LaH2I (R-3m), sheet, 1 layer; HSEsol; ionization potential (IP) 6.45 eV
Tb2BiO2(100) surface (I4/mmm, No. 139), d_slab = 5.8 Å; HSE06; magnetic moment per atom 2.47 μB/atom
KInS(001) surface (Cmcm, No. 63), d_slab = 12.0 Å; r²SCAN+rVV10; conduction band minimum below the vacuum level 2.79 eV
HfNbTi3C5 (R3m, No. 160), W-for-Ti substitution (WTi) (site 3 of 3), 1 out of 12; GGA-PBEsol; DOS within ~0.4 eV of EF 0.254 states/eV per atom
A-type Y2O3 (P-3m1, No. 164); rVV10; calculated width of the largest electronic gap close to EF 4.087 eV; calculated energy of the lowest unoccupied state relative to the highest occupied state 4.087 eV [measured: Y2O3 (Ia-3): band gap = 5.6 eV (approximate)]
Ta8AgAu3 (P1, No. 1); HSE12s; DOS within ~0.4 eV of EF 0.642 states/eV per atom
GdAu2Si2 (P4/nmm, No. 129), neutral vacant Si site (VSi) (5-fold site), 30-atom supercell; r²SCAN; DOS within ~0.4 eV of EF 0.347 states/eV per atom; spin polarisation near the Fermi level -2.04 %; total spin moment ms of the cell 42.77 μB; largest local spin magnetic moment μ_spin 6.829 μB
RuIn3 (P42/mnm), (100) surface, 14.0 Å film; HSE06 (remark: doubtful); electron work function 3.87 eV
PtTe5 (Cmmm, No. 65); PET-MAD-S 1.6 (machine-learned potential); cell volume per atom 31.4 Å3/atom
TiMnO4 (P2/c, No. 13); HISS (remark: not the ground state; doubtful); harmonic average of the effective mass of holes over crystal directions 0.934 m_e
RuRhNi2(100) surface (I-4m2, No. 119), d_slab = 5.4 Å; BLYP; calculated band gap Eg 0.00 eV
MgVO3 (Cmcm, No. 63), Mo-for-vanadium substitution (Mo_V), 1 out of 6; r²SCAN+rVV10; total spin moment ms of the cell 5 μB; largest local spin magnetic moment μ_spin 0.804 μB
MnFe4Pt4Ni (P4mm, No. 99), Ru-for-Fe substitution (RuFe) (site 2 of 4), 25% Ru-doped; GGA-PBEsol (remark: not the ground state); DOS within ~0.4 eV of EF 1.003 states/eV per atom; spin polarisation near the Fermi level -20.60 %; total spin moment ms of the cell 13.25 μB; largest local spin magnetic moment μ_spin 3.387 μB
Ga6AlP5As2 (Cm), neutral As vacancy (site 2 of 2), 42-atom cell, from the pure elements; r²SCAN+D3(BJ)-ATM; ΔEf 3.83 eV
Pd2P2O7 (C2/c, No. 15), Au-for-Pd substitution (AuPd) (site 2 of 2), 1 out of 8; GGA-PBEsol; total spin moment ms of the cell 1 μB; largest local spin magnetic moment μ_spin 0.467 μB
CdHgSSe (P3m1), (11-20) surface, 8.5 Å film; r²SCAN; ionization potential (IP) 5.99 eV